Computed values

Crystal & Space group & System & observed & Functional & Result \\
\hline
Ti$_{2}$Se & No. 194 & -1.2% (0001) biaxial strain & - & DFT (r2SCAN) & electronic density of states near the Fermi level (within about 0.2 eV) 0.603 states/eV per atom; energy difference ΔE with respect to the unstrained lattice 3.258 meV per atom; mean in-plane stress σ$_{∥}$ (positive = tensile) -2.541 GPa \\
MoTaAlC & No. 186 & - & - & DFT (LDA) & electronic density of states near the Fermi level (within about 0.2 eV) 0.404 states/eV per atom \\
SrCuIrGe$_{2}$ & No. 119 & - & - & DFT-PBEsol & electronic density of states near the Fermi level (within about 0.2 eV) 0.514 states/eV per atom; G$_{Hill}$ 37.32 GPa; polycrystalline Young's modulus (Hill) 98.45 GPa; elastic constant C$_{11}$ 156.3 GPa; elastic constant C$_{12}$ 50.26 GPa; elastic constant C$_{13}$ 70.34 GPa \\
CGe$_{2}$ & No. 141 & - & - & optPBE-vdW & electronic density of states near the Fermi level (within about 0.2 eV) 0.156 states/eV per atom \\
Ca$_{6}$PtAg & No. 38 & +0.75% axial strain in the [010] direction & - & DFT-PBEsol & electronic density of states near the Fermi level (within about 0.2 eV) 0.780 states/eV per atom; energy difference ΔE with respect to the unstrained lattice 0.120 meV per atom; longitudinal stress in uniaxial tension (+) or compression (−) 0.189 GPa \\
La$_{2}$NiO$_{2}$ & No. 139 & with the lattice vectors of La$_{2}$NiN$_{2}$ & - & TM & electronic density of states near the Fermi level (within about 0.2 eV) 0.506 states/eV per atom \\
Pt$_{2}$IrAg & No. 47 & - & - & DFT-PBEsol & electronic density of states near the Fermi level (within about 0.2 eV) 1.275 states/eV per atom; mean Fermi speed 2.646 10⁵ m/s; G$_{Hill}$ 85.01 GPa; polycrystalline Young's modulus (Hill) 229.1 GPa; free-carrier plasma energy averaged over all directions 5.225 eV; direction-averaged resistivity scaling figure of merit (ρ$_{0λ}$) 7.627 10⁻¹⁶ Ω m² \\
NbRh$_{2}$Hg & No. 139 & -1% (001) biaxial strain & - & DFT (r2SCAN) & electronic density of states near the Fermi level (within about 0.2 eV) 0.406 states/eV per atom; mean Fermi speed 5.980 10⁵ m/s; energy difference ΔE with respect to the unstrained lattice 2.326 meV per atom; mean in-plane stress σ$_{∥}$ (positive = tensile) -2.305 GPa \\
ZrTe2 & R-3m & - & - & DFT (LDA) & electronic density of states near the Fermi level (within about 0.2 eV) 0.350 states/eV per atom \\
PtAl3 & Cmcm & - & - & BEEF-vdW & electronic density of states near the Fermi level (within about 0.2 eV) 0.281 states/eV per atom \\
Ge$_{5}$C & No. 156 & - & - & vdW-DF2 & electronic density of states near the Fermi level (within about 0.2 eV) 0.132 states/eV per atom \\
Hf$_{2}$PtPd & No. 38 & - & - & optB88-vdW & electronic density of states near the Fermi level (within about 0.2 eV) 0.534 states/eV per atom; mean Fermi speed 3.707 10⁵ m/s \\
Cr$_{2}$Mn$_{3}$Al & No. 123 & - & - & hybrid DFT (HSE06) & electronic density of states near the Fermi level (within about 0.2 eV) 0.219 states/eV per atom \\
B19 TiNi & No. 51 & - & - & DFT (r2SCAN) & electronic density of states near the Fermi level (within about 0.2 eV) 0.815 states/eV per atom; mean Fermi speed 3.037 10⁵ m/s \\
VPd$_{2}$Au & No. 123 & - & - & vdW-DF3-opt1 & electronic density of states near the Fermi level (within about 0.2 eV) 0.857 states/eV per atom; mean Fermi speed 4.193 10⁵ m/s \\
DyIrSi3 & I4mm & +2% uniaxial strain along [100], other dimensions held & unstrained DyIrSi3 (I4mm): ordered moment 8.7 μB (for Dy, average moment, incommensurate modulated structure, 161Dy Mossbauer) & DFT-PBEsol & electronic density of states near the Fermi level (within about 0.2 eV) 1.637 states/eV per atom; spin polarization near the Fermi level -84.15 %; maximum spin magnetic moment on a single atom 4.657 μB; energy difference ΔE with respect to the unstrained lattice 4.396 meV per atom; longitudinal stress in uniaxial tension (+) or compression (−) 4.052 GPa \\
TaW2Ti2 & I4/mmm & - & - & r2SCAN+SOC & electronic density of states near the Fermi level (within about 0.2 eV) 1.269 states/eV per atom \\
Ca$_{2}$Sn$_{2}$GeP & No. 99 & - & - & LAK & electronic density of states near the Fermi level (within about 0.2 eV) 0.330 states/eV per atom \\
Ti3Fe2Zn & P4/mmm & at 2.5 GPa & - & HSEsol & electronic density of states near the Fermi level (within about 0.2 eV) 0.164 states/eV per atom \\
Ge$_{3}$C & No. 186 & - & - & OFR2 & electronic density of states near the Fermi level (within about 0.2 eV) 0.160 states/eV per atom \\
Mg$_{4}$RhAg & No. 123 & - & - & LAK & electronic density of states near the Fermi level (within about 0.2 eV) 0.270 states/eV per atom \\
La2Ir2Au & Immm & - & - & HSE03 & electronic density of states near the Fermi level (within about 0.2 eV) 0.547 states/eV per atom \\
Mn$_{3}$Al$_{2}$Sn & No. 164 & - & - & DFT (r2SCAN) & electronic density of states near the Fermi level (within about 0.2 eV) 0.579 states/eV per atom; spin polarization near the Fermi level -58.23 %; maximum spin magnetic moment on a single atom 3.391 μB \\
BaCuGe$_{3}$ & No. 107 & - & - & DFT (r2SCAN) & electronic density of states near the Fermi level (within about 0.2 eV) 0.197 states/eV per atom \\
La$_{3}$AgAl$_{3}$Ge$_{2}$ & No. 189 & - & - & DFT (r2SCAN) & electronic density of states near the Fermi level (within about 0.2 eV) 0.477 states/eV per atom \\
LaZnSi & P-6m2 & - & - & DFT-PBEsol & electronic density of states near the Fermi level (within about 0.2 eV) 0.886 states/eV per atom; mean Fermi speed 2.869 10⁵ m/s; free-carrier plasma energy averaged over all directions 3.548 eV; unscreened plasma energy in the basal plane 3.825 eV; c-axis Drude plasma frequency 2.918 eV; direction-averaged resistivity scaling figure of merit (ρ$_{0λ}$) 15.62 10⁻¹⁶ Ω m² \\
HfTa$_{2}$C$_{2}$ & No. 71 & - & - & SCAN+rVV10 & electronic density of states near the Fermi level (within about 0.2 eV) 0.283 states/eV per atom \\
Ti$_{4}$GaSnN$_{2}$ & No. 187 & - & - & DFT-PBEsol & electronic density of states near the Fermi level (within about 0.2 eV) 0.546 states/eV per atom; G$_{Hill}$ 98.46 GPa; polycrystalline Young's modulus (Hill) 246.6 GPa; elastic constant C$_{11}$ 280.4 GPa; elastic constant C$_{12}$ 103.1 GPa; elastic constant C$_{13}$ 108.9 GPa \\
MgPd$_{5}$Se & No. 123 & - & - & LAK & electronic density of states near the Fermi level (within about 0.2 eV) 0.360 states/eV per atom \\
TiCu3 & Pm-3m & - & - & PBEsol+SOC & electronic density of states near the Fermi level (within about 0.2 eV) 1.446 states/eV per atom; maximum spin magnetic moment on a single atom 0.591 μB; maximum absolute local orbital moment 0.005 μB \\
K & Im-3m & +2% biaxial strain in the (001) plane & unstrained K (Im-3m): plasma energy 3.94 eV (from optical plasma edge, core polarisation neglected); unstrained K (bcc, Im-3m): plasma energy 3.72 eV (optical) & DFT (LDA) & electronic density of states near the Fermi level (within about 0.2 eV) 0.774 states/eV per atom; mean Fermi speed 8.154 10⁵ m/s; free-carrier plasma energy averaged over all directions 4.090 eV; unscreened plasma energy in the basal plane 4.089 eV; c-axis Drude plasma frequency 4.092 eV; direction-averaged resistivity scaling figure of merit (ρ$_{0λ}$) 23.05 10⁻¹⁶ Ω m² \\
CdTi$_{2}$C & No. 160 & - & - & HSE12 & electronic density of states near the Fermi level (within about 0.2 eV) 0.337 states/eV per atom; mean Fermi speed 5.135 10⁵ m/s \\